Calculations on GaRuMg (space group Amm2) with DFT-PBEsol yield a Debye temperature (elastic) of 413.3 K.
Calculations on Cd3Mg3S2Te4 (space group P3m1) with DFT-PBEsol yield a Debye temperature (elastic) of 184.2 K.
Calculations on Hf₂Si (space group P6̄2m) with SevenNet-0 (machine-learned potential) yield a Debye temperature (elastic) of 239.9 K.
Calculations on Co₄FeMn₃ (space group I4/mmm) with MACE-MPA-0 (machine-learned potential) yield a Debye temperature (elastic) of 436.6 K.